We ran HSE06 hybrid DFT on NaS₄TaW in Pmmn and found that its computed minimum direct energy gap is 1.91 eV. We ran HSE06 hybrid DFT on FLi₃O in Pm3̄m and found that its computed minimum direct energy gap is 6.09 eV.